First-principles data

We ran r2SCAN with spin–orbit coupling on p-type conduction in ClGaTe in Pnnm and found that its peak τ-scaled power factor σS²/τ at room temperature is 3.6 ×10¹⁰ W/(m K² s), its peak τ-scaled power factor σS²/τ at 600 K is 11 ×10¹⁰ W/(m K² s) and its peak τ-scaled power factor σS²/τ at 900 K is 20 ×10¹⁰ W/(m K² s).